formula  space group  method  calculated bandgap [eV]
Bi<sub>2</sub>GaTe<sub>3</sub>Cl<sub>3</sub>  P31m  hybrid DFT (HSE06)  2.06